DFT results

amorphous InGaZnO4 of low density (5.24 g/cm³), Zn atom (with a share of the trapped electrons; neighbours O at 1.99, 2.03 and 2.12 Å; nearest metal Ga at 2.46 Å; 4.63 Å from the defect) at interstitial H (charge -1; as a hydroxyl; nearest metals In at 2.6 Å, In at 2.6 Å, Ga at 2.7 Å, Ga at 2.8 Å and In at 2.8 Å) by LAK ΔSCF on r2SCAN geometries (remark: not checked against measurements; a learned potential made the glass; metals trap two of the electrons, and in HSE06 such forms are almost never as stable as charge +1; without the cell's charged background, about 0.2 eV higher per unit of positive charge) → EB(Zn 2p) − ⟨EB(Zn 2p, defect-free film)⟩ -0.07 eV
amorphous indium gallium zinc oxide with an atomic ratio of In:Ga:Zn = 2:1:3, Zn atom (neighbours O at 1.96, 1.97, 1.97 and 1.98 Å; nearest metal Zn at 2.72 Å), pristine, quenched model 1 by HSE06 ΔSCF on r2SCAN geometries (remark: not checked against measurements; a learned potential made the glass) → EB(Zn 2p) − ⟨EB(Zn 2p, defect-free film)⟩ 0.13 eV
amorphous oxide of In and Zn in the atomic ratio 1:5, Zn atom (neighbours O at 1.99, 2.00 and 2.04 Å; H at 1.66 Å; nearest metal Zn at 2.97 Å; 1.66 Å from the defect) at interstitial H (charge -1; as H on metal; nearest metals Zn at 1.7 Å, Zn at 1.7 Å, In at 2.7 Å, In at 3.0 Å and Zn at 3.0 Å) by r2SCAN ΔSCF (remark: not checked against measurements; a learned potential made the glass; usually not the lowest form at this charge; without the cell's charged background, about 0.2 eV higher per unit of positive charge) → EB(Zn 2p) − ⟨EB(Zn 2p, defect-free film)⟩ 0.30 eV
amorphous indium gallium zinc oxide with an atomic ratio of In:Ga:Zn = 1:1:4, Zn atom (neighbours O at 1.92, 1.96 and 1.98 Å; H at 1.68 Å; nearest metal Zn at 2.89 Å; 1.68 Å from the defect) at an O vacancy holding one H (charge -1; as H on metal; the missing O was bonded to 1 In and 2 Zn; nearest metals Zn at 1.9 Å, Zn at 1.9 Å, In at 2.5 Å, Zn at 3.0 Å and Ga at 3.1 Å) by HSE06 ΔSCF on r2SCAN geometries (remark: not checked against measurements; a learned potential made the glass; metals trap two of the electrons, and in HSE06 such forms are almost never as stable as charge +1; includes a lasting rearrangement of the glass; without the cell's charged background, about 0.2 eV higher per unit of positive charge) → EB(Zn 2p) − ⟨EB(Zn 2p, defect-free film)⟩ 0.10 eV
amorphous oxide of In and Zn in the atomic ratio 1:2, Zn atom (neighbours O at 1.85, 1.98 and 2.03 Å; H at 1.69 Å; nearest metal Zn at 2.83 Å; 1.69 Å from the defect) at an O vacancy holding two H (charge +2; as one H on metal and a hydroxyl; the missing O was bonded to 2 In and 2 Zn; nearest metals Zn at 2.0 Å, In at 2.1 Å, In at 2.6 Å, Zn at 3.0 Å and Zn at 3.0 Å) by LAK ΔSCF on r2SCAN geometries (remark: not checked against measurements; a learned potential made the glass; without the cell's charged background, about 0.2 eV higher per unit of positive charge) → EB(Zn 2p) − ⟨EB(Zn 2p, defect-free film)⟩ 0.32 eV
amorphous oxide of Ga and Zn in the atomic ratio 1:5, Zn atom (neighbours O at 1.96, 2.03 and 2.03 Å; H at 1.65 Å; nearest metal Zn at 2.77 Å; 1.65 Å from the defect) at interstitial H (charge -1; as H on metal; nearest metals Zn at 1.6 Å, Zn at 1.8 Å, Zn at 2.6 Å, Ga at 2.9 Å and Zn at 3.2 Å) by LAK ΔSCF on r2SCAN geometries (remark: not checked against measurements; a learned potential made the glass; usually not the lowest form at this charge; without the cell's charged background, about 0.2 eV higher per unit of positive charge) → EB(Zn 2p) − ⟨EB(Zn 2p, defect-free film)⟩ 0.23 eV
amorphous SiO2 on amorphous InGaZnO4, Zn atom (bonded to 4 O at 1.90 to 2.05 Å; 2.4 Å from the defect's centre; 3.8 Å into the amorphous InGaZnO4 from the interface) at interstitial H (charge +1; 6.0 Å into the amorphous InGaZnO4 from the interface) in a stack by PBEsol ΔSCF on HSE06 geometries (remark: atoms' shifts narrowly missed their lab check; one small model of the interface) → Zn 2p chemical shift relative to the same atom in the absence of the defect 0.53 eV, initial-state contribution to the Zn 2p core-level shift relative to the same atom without the defect 0.47 eV, final-state term of ΔEB(Zn 2p) relative to the same atom in the defect-free model 0.06 eV
amorphous HfO2 on an amorphous In3GaZn2O8 substrate, Zn atom (bonded to 5 O at 1.90 to 2.16 Å; 6.9 Å into the amorphous In3GaZn2O8 from the interface) in a stack by PBEsol ΔSCF on HSE06 geometries (remark: atoms' shifts narrowly missed their lab check; one small model of the interface) → Zn 2p binding energy shift relative to the average inside the amorphous In3GaZn2O8 -0.19 eV, Zn 2p BE shift due to initial-state effects, relative to the average BE inside the a-In3GaZn2O8 layer -0.25 eV, Zn 2p binding-energy shift due to final-state effects (reference: average line inside the amorphous In3GaZn2O8 film) 0.06 eV